{"compound": "YbAsO4", "space_group": "Cmcm", "method": "the free ion's multiplets", "theoretical free-ion effective moment per f ion at 300 K [μ_B]": 4.5}
{"compound": "NaEu(CO3)2", "space_group": "R-3", "method": "the free ion's multiplets", "theoretical free-ion effective moment per f ion at 300 K [μ_B]": 3.1}